Calculated properties

1. wet-etch step in which aqueous HF breaks the Si-H bond of Si(OSiH3)(SiH3)2-H (cluster model for native oxide on silicon), 3 extra explicit H2O, [etchant] = 1 M, associative pathway: DLPNO-CCSD(T)/CBS//B3LYP-D4 plus ωB97M-V/SMD solvation (remark: this method missed its lab check) ΔG‡ at 25 °C (maximum rise in G from the reactants or any prior minimum) 84.8 kJ mol⁻¹, decadic logarithm of the Eyring–Polanyi rate per bond in s⁻¹ at 25 °C with etchant at 1 mol dm⁻³ -2.1
2. aqueous oxidation of the Ge-Si bond of GeH-Si at a corner of a ten-atom cage cut from silicon and capped with H, as on a (111) face, with Si elsewhere (a cluster model of SiGe) by peracetic acid, 3 additional explicit water molecules, 1 M etchant, single-step oxidation, alternative to the lowest pathway found: ωB97M-V/SMD//B3LYP-D4 (remark: this method missed its lab check; ωB97M-V's barriers for Ge and SiGe are far above those from measured etch rates) ΔG‡ at 25 °C (maximum rise in G from the reactants or any prior minimum) 116.5 kJ mol⁻¹
3. HF2⁻-mediated Ge–Si bond scission in the SiGe model cluster GeH2(SiH3)-SiH3 in water, explicit solvation by 3 extra waters, 1 molar etchant, direct channel, not via an adduct: ωB97M-V/SMD//B3LYP-D4 (remark: this method missed its lab check; ωB97M-V's barriers for Ge and SiGe are far above those from measured etch rates) ΔG‡ at 25 °C (maximum rise in G from the reactants or any prior minimum) 159.7 kJ mol⁻¹, decadic logarithm of the Eyring–Polanyi rate per bond in s⁻¹ at 25 °C with etchant at 1 mol dm⁻³ -15.2, common logarithm of the per-bond second-order rate constant k_2 in L mol⁻¹ s⁻¹ (Eyring theory, 25 °C, infinite dilution) -15.2
4. aqueous SiH2(GeH3)-GeH3 + HF + H3O⁺ reaction (Si–Ge cleavage, SiGe cluster model), 3 additional explicit water molecules, 1 M preassociated etchant, direct pathway without adduct formation: ωB97M-V/SMD//B3LYP-D4 (remark: this method missed its lab check; ωB97M-V's barriers for Ge and SiGe are far above those from measured etch rates) ΔG‡ at 25 °C (maximum rise in G from the reactants or any prior minimum) 125.0 kJ mol⁻¹, lg(k/s⁻¹) per bond from Eyring theory at 25 °C and c(preassociated etchant) = 1 mol/L -9.1
5. cleavage of the Y–O bond by HCl in water for the YF2(H2O)-OY(OH)2(H2O) cluster model of Y2O3, route starting with metal binding of the new group, in 1 M pre-associated etchant with 3 extra explicit solvent waters: r2SCAN-D4/SMD//B3LYP-D4 (remark: this method missed its lab check; rough, as its top isn't a saddle; the metal has fewer neighbors than in many solids, so may react far more easily than its film; the metal may hold too few waters; ωB97M-V's barriers on metals are below measured ones; forms with a further bridge, which can be much lower, were left out) ΔG‡ at 25 °C (maximum rise in G from the reactants or any prior minimum) 37.8 kJ mol⁻¹, lg(k/s⁻¹) per bond from Eyring theory at 25 °C and c(preassociated etchant) = 1 mol/L 6.2
6. Ge-Si bond breaking by F⁻(aq) in SiGe modeled as a GeH(SiH3)(OH)-SiH3 cluster, explicit solvation by 3 extra waters, 1 molar etchant, direct channel, not via an adduct: r2SCAN-D4/SMD//B3LYP-D4 (remark: this method missed its lab check; ωB97M-V's barriers for Ge and SiGe are far above those from measured etch rates) ΔG‡ at 25 °C (maximum rise in G from the reactants or any prior minimum) 134.8 kJ mol⁻¹, decadic logarithm of the Eyring–Polanyi rate per bond in s⁻¹ at 25 °C with etchant at 1 mol dm⁻³ -10.8
7. aqueous cleavage of the Si-F bond of Si(OSiH3)3-F (a cluster model of fluorinated SiO2) by OH⁻, 3 extra explicit H2O, [etchant] = 1 M, associative pathway: ωB97M-V/C-PCM//B3LYP-D4 (remark: this method missed its lab check; rough, as its top isn't a saddle) ΔG‡ at 25 °C (maximum rise in G from the reactants or any prior minimum) 48.2 kJ mol⁻¹, decadic logarithm of the Eyring–Polanyi rate per bond in s⁻¹ at 25 °C with etchant at 1 mol dm⁻³ 4.4
8. aqueous etch step in which HF2⁻ breaks the Si-N bond of Si(NH2)2-NH in silicon nitride modeled as the ring cluster Si(NH2)2NH(SiH2NH)2, 3 extra explicit H2O, [etchant] = 1 M, associative pathway: ωB97M-V/SMD//B3LYP-D4 (remark: this method missed its lab check; ωB97M-V's Si-N barriers are far below those from measured etch rates) ΔG‡ at 25 °C (maximum rise in G from the reactants or any prior minimum) 47.1 kJ mol⁻¹, decadic logarithm of the Eyring–Polanyi rate per bond in s⁻¹ at 25 °C with etchant at 1 mol dm⁻³ 4.5, common logarithm of the per-bond second-order rate constant k_2 in L mol⁻¹ s⁻¹ (Eyring theory, 25 °C, infinite dilution) 4.5
9. the aqueous oxidation of the Ge-H bond of GeH(GeH3)2-H (a cluster model of germanium) by H2O2 with F⁻, 3 further explicit waters, etchant at 1 mol/L, its parts already together, one-step oxidation: ωB97M-V/SMD//B3LYP-D4 (remark: this method missed its lab check; B3LYP-D4 and ωB97M-V disagree, so the saddle may be misplaced; probably too high, as this functional overestimates saddles with a long O-O bond; ωB97M-V's barriers for Ge and SiGe are far above those from measured etch rates) ΔG‡ at 25 °C (maximum rise in G from the reactants or any prior minimum) 161.1 kJ mol⁻¹, lg(k/s⁻¹) per bond from Eyring theory at 25 °C and c(preassociated etchant) = 1 mol/L -15.4
10. H3PO4-aided aqueous reaction of water with the SiGe model cluster Ge(SiH3)(OH)2-SiH3 that breaks the Ge–Si bond, with 3 extra explicit water molecules and 1 M etchant, via a direct route with no adduct, other than the lowest route identified: ωB97M-V/SMD//B3LYP-D4 (remark: this method missed its lab check; ωB97M-V's barriers for Ge and SiGe are far above those from measured etch rates) ΔG‡ at 25 °C (maximum rise in G from the reactants or any prior minimum) 176.1 kJ mol⁻¹
11. the aqueous cleavage of the Si-Cl bond of Si(OH)3-Cl by HF, 3 further explicit waters, etchant at 1 mol/L, direct path with no adduct: PBE0-D3(BJ)/SMD//B3LYP-D4 (remark: this method missed its lab check) ΔG‡ at 25 °C (maximum rise in G from the reactants or any prior minimum) 49.0 kJ mol⁻¹, decadic logarithm of the Eyring–Polanyi rate per bond in s⁻¹ at 25 °C with etchant at 1 mol dm⁻³ 4.2
12. Ge-O bond breaking by Cl⁻(aq) in GeO2 modeled as a Ge(OH)3-OGe(OH)3 cluster, 3 extra explicit H2O, [etchant] = 1 M, associative pathway: ωB97M-V/SMD//B3LYP-D4 (remark: this method missed its lab check) ΔG‡ at 25 °C (maximum rise in G from the reactants or any prior minimum) 71.4 kJ mol⁻¹, decadic logarithm of the Eyring–Polanyi rate per bond in s⁻¹ at 25 °C with etchant at 1 mol dm⁻³ 0.3, common logarithm of the per-bond second-order rate constant k_2 in L mol⁻¹ s⁻¹ (Eyring theory, 25 °C, infinite dilution) 0.4
13. the aqueous cleavage of the Al-N bond of Al(OH)2(H2O)-NHAl(OH)2(H2O) (a cluster model of AlN) by H2SO4, 3 further explicit waters, etchant at 1 mol/L, its parts already together, a path on which the metal first binds the new group: ωB97M-V/C-PCM//B3LYP-D4 (remark: this method missed its lab check; the metal has fewer neighbors than in many solids, so may react far more easily than its film; the metal may hold too few waters; ωB97M-V's barriers on metals are below measured ones; forms with a further bridge, which can be much lower, were left out) ΔG‡ at 25 °C (maximum rise in G from the reactants or any prior minimum) 93.7 kJ mol⁻¹, lg(k/s⁻¹) per bond from Eyring theory at 25 °C and c(preassociated etchant) = 1 mol/L -3.6
14. aqueous cleavage of the B-N bond of B(OH)2-NHBH2 (a cluster model of boron nitride) by water, extra explicit H2O: 3, medium: pure water, mechanism: associative: ωB97M-V/C-PCM//B3LYP-D4 (remark: this method missed its lab check; a lower path may exist) ΔG‡ at 25 °C (maximum rise in G from the reactants or any prior minimum) 122.8 kJ mol⁻¹, log10 of the Eyring rate constant per bond (s⁻¹) in pure water at 25 °C -8.7
15. rupture of the B–O linkage in [B(OH)3-OSiH3]⁻, a molecular cluster model of borosilicate glass, on reaction with OH⁻ under aqueous conditions, extra explicit H2O: 3, etchant: 1 mol/L, mechanism: dissociative: r2SCAN-D4/SMD//B3LYP-D4 (remark: this method missed its lab check; continuum solvation is poor at so high a charge) ΔG‡ at 25 °C (maximum rise in G from the reactants or any prior minimum) 49.9 kJ mol⁻¹, decadic logarithm of the Eyring–Polanyi rate per bond in s⁻¹ at 25 °C with etchant at 1 mol dm⁻³ 4.1
16. Si–Si bond cleavage in the silicon cluster model Si(OH)3-SiH3 by two HF molecules in aqueous solution, extra explicit H2O: 3, etchant: 1 mol/L, preassociated, mechanism: associative: ωB97M-V/SMD//B3LYP-D4 (remark: this method missed its lab check) ΔG‡ at 25 °C (maximum rise in G from the reactants or any prior minimum) 78.6 kJ mol⁻¹, lg(k/s⁻¹) per bond from Eyring theory at 25 °C and c(preassociated etchant) = 1 mol/L -1.0
17. oxidation by H2O2(aq) combined with H3O⁺ of the indium-arsenic bond in the In(OH)2(H2O)-AsH2 cluster used to model InAs, 1 mol dm⁻³ preassociated etchant, 3 further water molecules treated explicitly, oxidation in more than one elementary step: LC-ωPBE-D3(BJ)/SMD//B3LYP-D4 (remark: this method missed its lab check; B3LYP-D4 and ωB97M-V disagree, so the saddle may be misplaced; the metal has fewer neighbors than in many solids, so may react far more easily than its film; the metal may hold too few waters; ωB97M-V's barriers on metals are below measured ones) effective activation Gibbs energy at 25 °C (maximum rise above the lowest preceding minimum, reactants and off-path minima included) 138.4 kJ mol⁻¹, lg(k/s⁻¹) per bond from Eyring theory at 25 °C and c(preassociated etchant) = 1 mol/L -11.4
18. oxidative attack of H2O2 on the Ge–Si bond of the Ge(SiH3)3–SiH3 cluster model of SiGe in water, 3 additional explicit water molecules, 1 M etchant, stepwise oxidation, alternative to the lowest pathway found: LC-ωPBE-D3(BJ)/SMD//B3LYP-D4 (remark: this method missed its lab check; ωB97M-V's barriers for Ge and SiGe are far above those from measured etch rates) ΔG‡ at 25 °C (maximum rise in G from the reactants or any prior minimum) 144.9 kJ mol⁻¹
19. aqueous oxidation of the Si-Si bond of Si(OH)-Si at a corner of a ten-atom cage cut from silicon and capped with H, as on a (111) face (a cluster model of silicon) by H2O2, 1 M etchant, +3 explicit H2O, multi-step oxidation: r2SCAN-D4/SMD//B3LYP-D4 (remark: this method missed its lab check) ΔG‡ at 25 °C (maximum rise in G from the reactants or any prior minimum) 73.8 kJ mol⁻¹, decadic logarithm of the Eyring–Polanyi rate per bond in s⁻¹ at 25 °C with etchant at 1 mol dm⁻³ -0.1
20. aqueous cleavage of the Ge-Ge bond of Ge(GeH3)(OH)2-GeH3 (a cluster model of germanium) by water (helped by ethylenediamine), 3 extra explicit H2O, [etchant] = 1 M, associative pathway: PBE0-D3(BJ)/SMD//B3LYP-D4 (remark: this method missed its lab check; ωB97M-V's barriers for Ge and SiGe are far above those from measured etch rates) ΔG‡ at 25 °C (maximum rise in G from the reactants or any prior minimum) 83.2 kJ mol⁻¹, decadic logarithm of the Eyring–Polanyi rate per bond in s⁻¹ at 25 °C with etchant at 1 mol dm⁻³ -1.8
21. aqueous Si-C hydrolysis of low-k OSG (cluster model Si(OSiH3)3-CH3), extra explicit H2O: 3, medium: pure water, mechanism: associative: DLPNO-CCSD(T)/CBS//B3LYP-D4 plus ωB97M-V/SMD solvation (remark: this method missed its lab check) ΔG‡ at 25 °C (maximum rise in G from the reactants or any prior minimum) 220.9 kJ mol⁻¹, log10 of the Eyring rate constant per bond (s⁻¹) in pure water at 25 °C -25.9
22. breaking of the germanium–germanium bond in Ge(GeH3)(OH)2-GeH3 (a molecular model of germanium) by the HF2⁻ anion with the NH4⁺ cation in water, 3 more waters included explicitly, 1 mol dm⁻³ etchant with its components already associated, proceeds associatively, not by the lowest path found: PBE0-D3(BJ)/SMD//B3LYP-D4 (remark: this method missed its lab check; ωB97M-V's barriers for Ge and SiGe are far above those from measured etch rates) ΔG‡ at 25 °C (maximum rise in G from the reactants or any prior minimum) 124.7 kJ mol⁻¹
23. aqueous-phase Si–H bond breaking induced by F⁻ in the Si(SiH3)(OH)2–H cluster representing Si, explicit solvation by 3 further H2O, 1 mol dm⁻³ etchant, associative mechanism as an alternative to the lowest route found: PBE0-D3(BJ)/SMD//B3LYP-D4 (remark: this method missed its lab check) ΔG‡ at 25 °C (maximum rise in G from the reactants or any prior minimum) 60.9 kJ mol⁻¹
24. aqueous TiF3-OTi(OH)3 + HF + H3O⁺ reaction (Ti–O cleavage, TiO2 cluster model), route starting with metal binding of the new group, in 1 M pre-associated etchant with 3 extra explicit solvent waters: r2SCAN-D4/SMD//B3LYP-D4 (remark: this method missed its lab check; the metal has fewer neighbors than in many solids, so may react far more easily than its film; the metal may hold too few waters; ωB97M-V's barriers on metals are below measured ones; forms with a further bridge, which can be much lower, were left out) ΔG‡ at 25 °C (maximum rise in G from the reactants or any prior minimum) 50.3 kJ mol⁻¹, lg(k/s⁻¹) per bond from Eyring theory at 25 °C and c(preassociated etchant) = 1 mol/L 4.0
25. hydrolytic cleavage of the silicon–oxygen bond of the SiO2 model compound Si(OH)3-OSiH3 by H2O in an aqueous medium, no further explicit waters, etchant at 1 mol/L, associative path: DLPNO-CCSD(T)/CBS//B3LYP-D4 plus ωB97M-V/SMD solvation (remark: this method missed its lab check) ΔG‡ at 25 °C (maximum rise in G from the reactants or any prior minimum) 152.6 kJ mol⁻¹, log10 of the Eyring rate constant per bond (s⁻¹) in pure water at 25 °C -13.9
26. the aqueous oxidation of the Si-H bond of Si(SiH3)(CH3)(OH)-H (a cluster model of silicon with carbon) by peracetic acid, 3 further explicit waters, etchant at 1 mol/L, multistep oxidation: ωB97M-V/SMD//B3LYP-D4 (remark: this method missed its lab check; a lower path may exist) ΔG‡ at 25 °C (maximum rise in G from the reactants or any prior minimum) 119.4 kJ mol⁻¹, decadic logarithm of the Eyring–Polanyi rate per bond in s⁻¹ at 25 °C with etchant at 1 mol dm⁻³ -8.1, common logarithm of the per-bond second-order rate constant k_2 in L mol⁻¹ s⁻¹ (Eyring theory, 25 °C, infinite dilution) -8.1
27. the aqueous oxidation of the Si-H bond of Si(GeH3)2(SiH3)-H (a cluster model of SiGe) by H2O2, 3 further explicit waters, etchant at 1 mol/L, multistep oxidation: PBE0-D3(BJ)/SMD//B3LYP-D4 (remark: this method missed its lab check) ΔG‡ at 25 °C (maximum rise in G from the reactants or any prior minimum) 130.5 kJ mol⁻¹, decadic logarithm of the Eyring–Polanyi rate per bond in s⁻¹ at 25 °C with etchant at 1 mol dm⁻³ -10.1
28. H3O⁺-assisted hydrolysis of GaCl2(H2O)–NH2 (a cluster mimicking GaN) at the Ga–N bond in water, with 3 extra water molecules treated explicitly, 1 mol L⁻¹ etchant, via hydrolysis: ωB97M-V/C-PCM//B3LYP-D4 (remark: this method missed its lab check; the metal has fewer neighbors than in many solids, so may react far more easily than its film; the metal may hold too few waters; ωB97M-V's barriers on metals are below measured ones) ΔG‡ at 25 °C (maximum rise in G from the reactants or any prior minimum) 54.7 kJ mol⁻¹, decadic logarithm of the Eyring–Polanyi rate per bond in s⁻¹ at 25 °C with etchant at 1 mol dm⁻³ 3.2
29. Si-N bond breaking by F⁻(aq) in SiCN modeled as a Si(OH)3-NHCH3 cluster, 3 extra explicit H2O, [etchant] = 1 M, associative pathway: LC-ωPBE-D3(BJ)/SMD//B3LYP-D4 (remark: this method missed its lab check; ωB97M-V's Si-N barriers are far below those from measured etch rates) ΔG‡ at 25 °C (maximum rise in G from the reactants or any prior minimum) 47.6 kJ mol⁻¹, decadic logarithm of the Eyring–Polanyi rate per bond in s⁻¹ at 25 °C with etchant at 1 mol dm⁻³ 4.5
30. Si-O bond breaking by F⁻(aq) in SiO2 modeled as a Si(OSiH3)F2-OSiH3 cluster, 3 extra explicit H2O, [etchant] = 1 M, associative pathway: ωB97M-V/SMD//B3LYP-D4 (remark: this method missed its lab check) ΔG‡ at 25 °C (maximum rise in G from the reactants or any prior minimum) 56.8 kJ mol⁻¹, decadic logarithm of the Eyring–Polanyi rate per bond in s⁻¹ at 25 °C with etchant at 1 mol dm⁻³ 2.8, common logarithm of the per-bond second-order rate constant k_2 in L mol⁻¹ s⁻¹ (Eyring theory, 25 °C, infinite dilution) 4.4
31. aqueous cleavage of the Si-O bond of Si(OH)3-OGe(OH)3 (a cluster model of SiGe's oxide) by water (helped by H3PO4), explicit solvation by 3 further H2O, 1 mol dm⁻³ etchant, associative mechanism as an alternative to the lowest route found: ωB97M-V/SMD//B3LYP-D4 (remark: this method missed its lab check) ΔG‡ at 25 °C (maximum rise in G from the reactants or any prior minimum) 82.8 kJ mol⁻¹
32. oxidative attack of H2O2 on the Ga–As bond of the Ga(OH)2(H2O)–AsH2 cluster model of GaAs in water, 1 M etchant, +3 explicit H2O, multi-step oxidation: ωB97M-V/SMD//B3LYP-D4 (remark: this method missed its lab check; B3LYP-D4 and ωB97M-V disagree, so the saddle may be misplaced; probably too high, as this functional overestimates saddles with a long O-O bond; the metal has fewer neighbors than in many solids, so may react far more easily than its film; the metal may hold too few waters; ωB97M-V's barriers on metals are below measured ones) ΔG‡ at 25 °C (maximum rise in G from the reactants or any prior minimum) 117.1 kJ mol⁻¹, decadic logarithm of the Eyring–Polanyi rate per bond in s⁻¹ at 25 °C with etchant at 1 mol dm⁻³ -7.7